Simulation summary

Crystal & Case & Theory & H–C nearest-neighbour bond length for charge +1 [angstrom] \\
\hline
diamond (C) & H_i defect & r2SCAN & 1.15 \\